{"formula": "RuTi", "sg": "Pm-3m", "case": "Zn migration by the vacancy mechanism, on Ru's site, paired with a vacancy of Ru", "xc": "optB86b-vdW on r2SCAN geometries", "remark": "the same calculation in r2SCAN missed its lab check; an upper bound", "activation energy of diffusion at a fixed vacancy concentration [eV]": 3.93}
{"formula": "nickel disilicide (NiSi₂)", "sg": "Fm-3m", "case": "Hf diffusion by exchange with a vacancy, Ni-site substitutional–vacancy pair, vacancy also on the Ni site", "xc": "PBEsol on r2SCAN geometries", "remark": "the same calculation in r2SCAN missed its lab check", "activation energy of diffusion at a fixed vacancy concentration [eV]": 1.42}
{"formula": "OsAl", "sg": "Pm-3m", "case": "Ta diffusion by exchange with a vacancy, Al-site substitutional–vacancy pair, vacancy also on the Al site", "xc": "RPBE on r2SCAN geometries", "remark": "the same calculation in r2SCAN missed its lab check", "activation energy of diffusion at a fixed vacancy concentration [eV]": 4.66}
{"formula": "hafnium mononitride (HfN)", "sg": "Fm-3m", "case": "Be diffusion by exchange with a vacancy, Hf-site substitutional–vacancy pair, vacancy also on the Hf site", "xc": "PBEsol on r2SCAN geometries", "remark": "the same calculation in r2SCAN missed its lab check", "activation energy of diffusion at a fixed vacancy concentration [eV]": 3.26}
{"formula": "Ru₂Al₃", "sg": "I4/mmm", "case": "La diffusion by exchange with a vacancy, Al-site substitutional–vacancy pair, vacancy also on the Al site", "xc": "RPBE on r2SCAN geometries", "remark": "the same calculation in r2SCAN missed its lab check", "activation energy of diffusion at a fixed vacancy concentration [eV]": 0.93}
{"formula": "ruthenium monosilicide (RuSi)", "sg": "Pm-3m", "case": "Ag diffusion by exchange with a vacancy, Si-site substitutional–vacancy pair, vacancy also on the Si site", "xc": "optB86b-vdW on r2SCAN geometries", "remark": "the same calculation in r2SCAN missed its lab check; may not be converged with the cell's size", "activation energy of diffusion at a fixed vacancy concentration [eV]": 2.39}
{"formula": "tungsten semicarbide (W₂C)", "sg": "P-31m", "case": "Ga diffusion by exchange with a vacancy, W-site substitutional–vacancy pair, vacancy also on the W site", "xc": "PBEsol on r2SCAN geometries", "remark": "the same calculation in r2SCAN missed its lab check", "activation energy of diffusion at a fixed vacancy concentration [eV]": 2.45}
{"formula": "niobium trialuminide (NbAl₃)", "sg": "I4/mmm", "case": "Ti diffusion by exchange with a vacancy, Al-site substitutional–vacancy pair, vacancy also on the Al site", "xc": "r²SCAN", "remark": "this method missed its lab check; an upper bound", "activation energy of diffusion at a fixed vacancy concentration [eV]": 1.21}
{"formula": "PtAl2", "sg": "Fm-3m", "case": "Mg migration by the vacancy mechanism, on Al's site, paired with a vacancy of Al", "xc": "optB86b-vdW on r2SCAN geometries", "remark": "the same calculation in r2SCAN missed its lab check", "activation energy of diffusion at a fixed vacancy concentration [eV]": 0.82}
{"formula": "Nb₄N₃", "sg": "I4/mmm", "case": "Pt diffusion by exchange with a vacancy, Nb-site substitutional–vacancy pair, vacancy also on the Nb site", "xc": "r²SCAN", "remark": "this method missed its lab check", "activation energy of diffusion at a fixed vacancy concentration [eV]": 3.21}
{"formula": "tungsten monocarbide (WC)", "sg": "P-6m2", "case": "Ta diffusion by exchange with a vacancy, W-site substitutional–vacancy pair, vacancy also on the W site", "xc": "PBEsol on r2SCAN geometries", "remark": "the same calculation in r2SCAN missed its lab check", "activation energy of diffusion at a fixed vacancy concentration [eV]": 3.80}
{"formula": "tantalum heminitride (Ta₂N)", "sg": "P-31m", "case": "Sc diffusion by exchange with a vacancy, Ta-site substitutional–vacancy pair, vacancy also on the Ta site", "xc": "RPBE on r2SCAN geometries", "remark": "the same calculation in r2SCAN missed its lab check", "activation energy of diffusion at a fixed vacancy concentration [eV]": 3.56}
{"formula": "dinickel silicide (Ni₂Si)", "sg": "Pnma", "case": "Ca diffusion by exchange with a vacancy, Ni-substitutional, in a pair with V_Ni, axes chosen so that c > a > b", "xc": "RPBE on r2SCAN geometries", "remark": "the same calculation in r2SCAN missed its lab check; an upper bound", "activation energy of diffusion at a fixed vacancy concentration [eV]": 1.04}
{"formula": "moly disilicide (MoSi₂)", "sg": "I4/mmm", "case": "Co diffusion by exchange with a vacancy, Mo-site substitutional–vacancy pair, vacancy also on the Mo site", "xc": "optB86b-vdW on r2SCAN geometries", "remark": "the same calculation in r2SCAN missed its lab check; may not be converged with the cell's size; an upper bound; a lower path may be missing", "activation energy of diffusion at a fixed vacancy concentration [eV]": 5.56}
{"formula": "IrAl", "sg": "Pm-3m", "case": "Re migration by the vacancy mechanism, on Al's site, paired with a vacancy of Al", "xc": "r²SCAN", "remark": "this method missed its lab check; the ideal crystal is unstable in this method; an upper bound", "activation energy of diffusion at a fixed vacancy concentration [eV]": 2.79}
{"formula": "titanium monocarbide (TiC)", "sg": "Fm-3m", "case": "Be diffusion by exchange with a vacancy, C-site substitutional–vacancy pair, vacancy also on the C site", "xc": "PBEsol on r2SCAN geometries", "remark": "the same calculation in r2SCAN missed its lab check", "activation energy of diffusion at a fixed vacancy concentration [eV]": 2.01}
{"formula": "TiN", "sg": "Fm-3m", "case": "In migration by the vacancy mechanism, on N's site, paired with a vacancy of N", "xc": "optB86b-vdW on r2SCAN geometries", "remark": "the same calculation in r2SCAN missed its lab check; an upper bound", "activation energy of diffusion at a fixed vacancy concentration [eV]": 3.04}
{"formula": "TaSi2", "sg": "P6222", "case": "Pd migration by the vacancy mechanism, on Ta's site, paired with a vacancy of Ta", "xc": "RPBE on r2SCAN geometries", "remark": "the same calculation in r2SCAN missed its lab check; an upper bound", "activation energy of diffusion at a fixed vacancy concentration [eV]": 4.97}
{"formula": "Ta₂AlC", "sg": "P6₃/mmc", "case": "Pd diffusion by exchange with a vacancy, Al-site substitutional–vacancy pair, vacancy also on the Al site", "xc": "r²SCAN", "remark": "this method missed its lab check", "activation energy of diffusion at a fixed vacancy concentration [eV]": 0.89}
{"formula": "tantalum mononitride (TaN)", "sg": "P-62m", "case": "Li diffusion by exchange with a vacancy, Ta-site substitutional–vacancy pair, vacancy also on the Ta site", "xc": "r²SCAN", "remark": "this method missed its lab check; may not be converged with the cell's size; a structure wasn't relaxed in its final electronic state", "activation energy of diffusion at a fixed vacancy concentration [eV]": 4.64}
{"formula": "ditantalum carbide (Ta₂C)", "sg": "P-3m1", "case": "Li diffusion by exchange with a vacancy, Ta-site substitutional–vacancy pair, vacancy also on the Ta site", "xc": "RPBE on r2SCAN geometries", "remark": "the same calculation in r2SCAN missed its lab check", "activation energy of diffusion at a fixed vacancy concentration [eV]": 2.52}
{"formula": "zirconium boride (ZrB₂)", "sg": "P6/mmm", "case": "K diffusion by exchange with a vacancy, Zr-site substitutional–vacancy pair, vacancy also on the Zr site", "xc": "r²SCAN", "remark": "this method missed its lab check; may not be converged with the cell's size", "activation energy of diffusion at a fixed vacancy concentration [eV]": 5.32}
{"formula": "niobium(IV) carbide (NbC)", "sg": "Fm-3m", "case": "Ag diffusion by exchange with a vacancy, C-site substitutional–vacancy pair, vacancy also on the C site", "xc": "RPBE on r2SCAN geometries", "remark": "the same calculation in r2SCAN missed its lab check; the ideal crystal is unstable in this method", "activation energy of diffusion at a fixed vacancy concentration [eV]": 2.89}
{"formula": "iridium dioxide (IrO₂)", "sg": "P4₂/mnm", "case": "Be diffusion by exchange with a vacancy, Ir-site substitutional–vacancy pair, vacancy also on the Ir site", "xc": "PBEsol on r2SCAN geometries", "remark": "the same calculation in r2SCAN missed its lab check; a structure wasn't relaxed in its final electronic state; a lower path may be missing", "activation energy of diffusion at a fixed vacancy concentration [eV]": 3.68}
{"formula": "niobium subnitride (Nb₂N)", "sg": "P-31m", "case": "Ti diffusion by exchange with a vacancy, Nb-site substitutional–vacancy pair, vacancy also on the Nb site", "xc": "r²SCAN", "remark": "this method missed its lab check", "activation energy of diffusion at a fixed vacancy concentration [eV]": 3.13}
{"formula": "trinickel silicide (Ni₃Si)", "sg": "Pm-3m", "case": "Ir diffusion by exchange with a vacancy, Ni-site substitutional–vacancy pair, vacancy also on the Ni site", "xc": "optB86b-vdW on r2SCAN geometries", "remark": "the same calculation in r2SCAN missed its lab check", "activation energy of diffusion at a fixed vacancy concentration [eV]": 1.06}
{"formula": "TiSi2", "sg": "Cmcm", "case": "Cr migration by the vacancy mechanism, on Ti's site, paired with a vacancy of Ti, axes a < c < b", "xc": "r²SCAN", "remark": "this method missed its lab check; an upper bound", "activation energy of diffusion at a fixed vacancy concentration [eV]": 4.78}
{"formula": "nickel monoaluminide (NiAl)", "sg": "Pm-3m", "case": "Sb diffusion by exchange with a vacancy, begun from Sb on an Ni site and an Ni vacancy, lowest pair configuration with Sb relocated to an Al site", "xc": "optB86b-vdW on r2SCAN geometries", "remark": "the same calculation in r2SCAN missed its lab check; may not be converged with the cell's size; an upper bound", "activation energy of diffusion at a fixed vacancy concentration [eV]": 1.72}
{"formula": "vanadium mononitride (VN)", "sg": "P-6m2", "case": "Si diffusion by exchange with a vacancy, V-site substitutional–vacancy pair, vacancy also on the V site", "xc": "optB86b-vdW on r2SCAN geometries", "remark": "the same calculation in r2SCAN missed its lab check; a structure wasn't relaxed in its final electronic state", "activation energy of diffusion at a fixed vacancy concentration [eV]": 2.07}
{"formula": "vanadium aluminium carbide (V₂AlC)", "sg": "P6₃/mmc", "case": "Sb diffusion by exchange with a vacancy, Al-site substitutional–vacancy pair, vacancy also on the Al site", "xc": "r²SCAN", "remark": "this method missed its lab check", "activation energy of diffusion at a fixed vacancy concentration [eV]": 0.32}
{"formula": "Mo3Si", "sg": "Pm-3n", "case": "Ag migration by the vacancy mechanism, on Mo's site, paired with a vacancy of Mo", "xc": "r²SCAN", "remark": "this method missed its lab check; an upper bound", "activation energy of diffusion at a fixed vacancy concentration [eV]": 1.90}
{"formula": "TiB2", "sg": "P6/mmm", "case": "Rh migration by the vacancy mechanism, on Ti's site, paired with a vacancy of Ti", "xc": "optB86b-vdW on r2SCAN geometries", "remark": "the same calculation in r2SCAN missed its lab check; may not be converged with the cell's size", "activation energy of diffusion at a fixed vacancy concentration [eV]": 4.77}